Computed values

compound, symmetry, system, functional, density of states within about 0.2 eV of the Fermi level [states/eV per atom]
Ir₈Pt (101), I4/mmm, 13.9 Å slab, HSE03, 0.900
Zr₄N₃ (100), I4/mmm, 6.8 Å slab, LDA, 0.506
LaCuIn (101̄0), P6̄2m, 19.3 Å slab, r²SCAN, 0.696
ScAuSn, -, "film with its surfaces parallel to the (101̄0) planes, ca. 8 Å thick, in the ordered crystal's own setting, outermost Au sites occupied by Pd", r²SCAN, 0.652
Rh4InSe8, F-43m, "(001) surface, 10.5 Å film", GGA-PBEsol, 0.489
4Hb-tantalum disulfide, -, "two-dimensional (2D) nanosheet, 3 monolayers", rMS-RPBEl, 0.534
MoIr₄Cu₃Al₄ (100), C2, 8.1 Å slab, r2SCAN+SOC, 0.539
RhPdZnGa (110), P4mm, 8.6 Å slab, r2SCAN+rVV10, 0.333